Calculated properties

[PBEsol on r2SCAN geometries] NbSi2 [P6222], dissolved Re, rich limits set by the pure elements or spontaneous vacancies, ignoring other compounds (remark: the same calculation in r2SCAN missed its lab check): activation energy for Nb-vacancy-mediated diffusion at equilibrium under Nb-rich conditions, referenced to the most stable site = 8.80 eV, equilibrium E_a for Nb-vacancy-assisted diffusion from the ground-state site, Si-rich = 6.82 eV